crystal & symmetry & system & theory & remark & formation energy [eV per atom] \\
\hline
LaAlSi₂ & P3̄m1, no. 164 & - & rev-vdW-DF2 & - & -0.51 \\
IrCo2AgAl4 & C2 & - & r2SCAN & doubtful: it includes the strain energy of another functional's geometry & -0.47 \\
Fe₂BiNbO₆ & R3, no. 146 & - & r2SCAN+rVV10 & - & -1.88 \\
SnCdSe₂ & P3m1, no. 156 & - & mBEEF & doubtful: it includes the strain energy of another functional's geometry & -0.33 \\
Ba₃SrNi₂Sb₂O₁₂ & P4̄m2, no. 115 & - & r2SCAN & doubtful: a missing or small moment may come from starting with too little spin, or none & -2.14 \\
V₅S₂ & I4/mmm, no. 139 & - & RPA@r2SCAN & - & -0.62 \\
CdPbPSb & I212121 & - & PET-OMat-S (machine-learned potential) & - & 0.10 \\
CuMg₅ & P4/mmm, no. 123 & - & r2SCAN & - & -0.01 \\
Ba3As2P & P-62m & - & HSE06 & doubtful: it includes the strain energy of another functional's geometry & -1.22 \\
CoNiPt₂ & Pmmm, no. 47 & 17% unlike-species pairs, Pmmm ordering & BEEF-vdW & doubtful: it includes the strain energy of another functional's geometry & -0.05 \\
HfTiZr2S8 & C2 & - & rev-vdW-DF2 & - & -1.64 \\
Ru2CuNiAl4 & P4mm & - & HSE06 & - & -0.71 \\